First-principles data

compound	symmetry	case	method	remark	result
gallium nitride	-	Li_Ga-H_i pair, charge -1, C3v symmetry, local vibrational mode: the 3rd highest of 6, mostly of atoms other than the defect's H and Li, in a phonon gap	r2SCAN	its lab check passed, but had no case like this	harmonic frequency 509 1/cm
wurtzite ZnO	P63mc	Ag on Zn's site next to interstitial H, charge 0, Cs symmetry, local vibrational mode: the 4th highest of 4, mostly of atoms other than the defect's H, in a phonon gap	r2SCAN	its lab check passed, but had no case like this	harmonic frequency 360 1/cm; harmonic vibrational frequency of the deuterated defect (H → D) 352 1/cm; ω_harm (¹⁶O→¹⁸O, one O at 0.98 Å from defect H) 344 1/cm
low quartz (silica)	-	N_O center, charge -1, C1 symmetry, local vibrational mode: the only one, an asymmetric Si-N-Si stretch	HSE06 at r2SCAN's lattice	its lab check passed, but had no case like this	harmonic frequency 1336 1/cm
H-terminated Ge(110) (apart from the reaction site)	-	band of the bend of GeH bonded to three Ge (2 modes per cell) at the reacting site before the step SiH2Cl2(g) → SiHCl2* + H* (at two bonded surface atoms (bare Ge and bare Ge)), 1.4 nm² cell	r2SCAN+rVV10	-	ω_harm (intensity-weighted mean) 578 1/cm; harmonic frequency with H replaced by D 412 1/cm
sapphire (alumina)	-	C_O-V_O pair, charge 0, C1 symmetry, local vibrational mode: the 2nd highest of 2, mainly a stretch of Al-C	r2SCAN	its lab check passed, but had no case like this; may lie within the host's longitudinal optical band	harmonic frequency 894 1/cm
clean Si(001)-(2×1) surface	-	band of the Si-Si stretch of SiH2 bonded to Si (one mode per cell) at the reacting site after the step Si2H6(g) → Si2H5* + H* (at the two atoms of one dimer (bare Si and bare Ge)), 2.4 nm² cell	PBEsol	the product may have lower forms	harmonic vibrational frequency 416 1/cm
β-Si3N4(0001) with 6.0 NH2/nm² and 6.0 NH/nm²	-	band of the N-H stretch of weakly hydrogen-bonded NH bonded to two Si (one mode per cell) at the reacting site after the step N-H* + SiH2I2 → N-SiH2I* + HI, 1.5 nm² cell	rev-vdW-DF2	such values missed their lab check in r2SCAN+rVV10; the product may have lower forms	harmonic vibrational frequency 3355 1/cm
AlN(10-10), with one NH2 on each top Al and one H on each top N	-	band of the Al-N stretch of NH2 bonded to Al (mixed with the motion of the slab's own bonds; 2 modes per cell) at the reacting site before the step N-H* + SiMe3(NMe2) → N-SiMe3* + HNMe2, 0.9 nm² cell	r2SCAN+rVV10	-	ω_harm (intensity-weighted mean) 733 1/cm; harmonic frequency with H replaced by D 706 1/cm
hydroxylated m-HfO2(-111) (2.3 terminal OH and 2.3 μ-OH per nm²)	-	band of the rock of CH3 bonded to Si (mixed with the antisymmetric Si-C stretch of CH3 bonded to Si; the 3rd highest in wavenumber of 3 such; 3 modes per cell) at the reacting site after the step O-H* + SiMe3Cl → O-SiMe3* + HCl, 1.3 nm² cell	rev-vdW-DF2	such values missed their lab check in r2SCAN+rVV10; the product may have lower forms	ω_harm (intensity-weighted mean) 664 1/cm
InGaZnO4	P2/m	interstitial N, Ga and Zn ordered in rows, charge +3, C1 symmetry, local vibrational mode: the 3rd highest of 3 found about its light atoms	RPBE at r2SCAN's lattice	its lab check passed, but had no case like this; further local modes may be missing	harmonic frequency 846 1/cm
gaseous CH2Br⁺	-	singlet, cation of: bromomethyl radical	ωB97X-D3(BJ)	-	harmonic vibrational frequency of mode 1 of 6 (ascending order) 911 1/cm; harmonic vibrational frequency of mode 2 of 6 (ascending order) 982 1/cm; harmonic vibrational frequency of mode 3 of 6 (ascending order) 1117 1/cm; harmonic vibrational frequency of mode 4 of 6 (ascending order) 1464 1/cm; harmonic vibrational frequency of mode 5 of 6 (ascending order) 3129 1/cm; harmonic vibrational frequency of mode 6 of 6 (ascending order) 3265 1/cm
4H-silicon carbide	-	P_Si-C_i pair, 4H polytype, charge 0, Cs symmetry, local vibrational mode: the 3rd highest of 4, mostly of atoms other than the defect's C and P, in a phonon gap	RPBE at r2SCAN's lattice	its lab check passed, but had no case like this	harmonic frequency 714 1/cm
H2S/zb-ZnS(110) (one molecule per top-layer Zn, 1/3 dissociated into SH and H)	-	band of the S-H stretch of SH2 bonded to Zn (the 6th highest in wavenumber of 6 such; one mode per cell), 1.2 nm² cell	r2SCAN+rVV10	-	harmonic vibrational frequency 2093 1/cm; anharmonic wavenumber ν̃_anh (Morse approximation) 1879 1/cm; harmonic frequency with H replaced by D 1506 1/cm
gaseous TaO2Cl⁺	-	doublet, cation of: chlorodioxotantalum	ωB97X-D3(BJ)	-	harmonic vibrational frequency of mode 1 of 6 (ascending order) 159 1/cm; harmonic vibrational frequency of mode 2 of 6 (ascending order) 195 1/cm; harmonic vibrational frequency of mode 3 of 6 (ascending order) 227 1/cm; harmonic vibrational frequency of mode 4 of 6 (ascending order) 470 1/cm; harmonic vibrational frequency of mode 5 of 6 (ascending order) 611 1/cm; harmonic vibrational frequency of mode 6 of 6 (ascending order) 1033 1/cm
bare molybdenum (110) substrate	-	band of the in-plane vibration of H bonded to three Mo (mixed with the up-and-down vibration of H bonded to three Mo; the lower in wavenumber of 2 such; one mode per cell) at the reacting site before the step Cl* + H* → HCl (earlier: HCl dissociates at a bond to H), 1.1 nm² cell	r2SCAN+rVV10	such values missed their lab check in r2SCAN+rVV10	harmonic vibrational frequency 825 1/cm; harmonic frequency with H replaced by D 585 1/cm